With PET-MAD-S 1.6 (machine-learned potential), we obtain for VTi$_{2}$CN$_{2}$ (I4/mmm) an elastic constant C44 of 108.8 GPa, a Poisson's ratio (Hill average) of 0.252, a longitudinal speed of sound in a polycrystal of 9.106 km/s, a transverse speed of sound in a polycrystal of 5.245 km/s and an elastic Debye temperature of 821.1 K.
With GFN1-xTB (tight binding), we obtain for ordered GaP$_{0.5}$As$_{0.5}$ (R-3m) an elastic constant C44 of 34.91 GPa, a Poisson's ratio (Hill average) of 0.327, a longitudinal speed of sound in a polycrystal of 4.593 km/s, a transverse speed of sound in a polycrystal of 2.329 km/s and an elastic Debye temperature of 291.4 K.
With PET-OMAD-S (machine-learned potential), we obtain for Ga$_{2}$Y (P6/mmm) an elastic constant C44 of 52.54 GPa, a Poisson's ratio (Hill average) of 0.203, a longitudinal speed of sound in a polycrystal of 4.813 km/s, a transverse speed of sound in a polycrystal of 2.938 km/s and an elastic Debye temperature of 354.8 K.
Calculations on Cu$_{2}$CoTi (P4mm) with MACE-MPA-0 (machine-learned potential) yield an elastic constant C44 of 67.71 GPa and a Poisson's ratio (Hill average) of 0.385.